DFT results

At the r²SCAN+rVV10 level, ordered Rb₀.₅Na₀.₅Bi (P4/mmm, tetragonal) shows a formation energy of -0.4 eV/atom. According to r²SCAN, Ni2AlSi3 (C2221) has a formation energy of -0.4 eV/atom. According to r²SCAN, LuRh₂Sn (Fm3̄m, cubic) has a formation energy of -0.9 eV/atom. According to r²SCAN, SrGeTeS (P2₁/m, monoclinic) has a formation energy of -1.2 eV/atom.